First-principles data

r2SCAN run on TiV2Ir (space group F-43m), neutral Ti-on-V antisite (next to 4 Ti and 4 V), 32-atom cell finished: DOS near EF (about ±0.4 eV) = 0.842 states/eV per atom
HISS run on Nb3In (space group Pm-3n), Au substituting for Nb, 1 in 24 finished: DOS near EF (about ±0.4 eV) = 0.723 states/eV per atom
TM run on orthorhombic ordered In2Si0.5Ge0.5STe2 (space group Amm2, #38) finished: DOS near EF (about ±0.4 eV) = 0.396 states/eV per atom
r2SCAN run on RhNiAl (space group Fmmm) finished: DOS near EF (about ±0.4 eV) = 0.629 states/eV per atom
PBEsol run on triclinic In4N2PSb (space group P1, #1) finished: DOS near EF (about ±0.4 eV) = 0.225 states/eV per atom
LAK run on orthorhombic Pt3TiTa4 (space group Cmmm, #65) finished: DOS near EF (about ±0.4 eV) = 0.665 states/eV per atom
r²SCAN+SOC run on rhombohedral WTaZr3C5 (space group R3m, #160), hafnium substituting for zirconium (site 3 of 3), 1-in-12 replacement finished: DOS near EF (about ±0.4 eV) = 0.208 states/eV per atom
HSE06 run on monoclinic Al2GaCuRh2Hf3 (space group Cm, #8), neutral hafnium on the rhodium site, supercell of 27 atoms finished: DOS near EF (about ±0.4 eV) = 0.355 states/eV per atom